Calculated properties

According to r2SCAN+rVV10, Rb$_3$NiO$_2$ (space group P4$_2$/mnm) has a m$_h$ (∥ ab) of 16 mₑ and a hole effective mass along the c axis of 21 mₑ.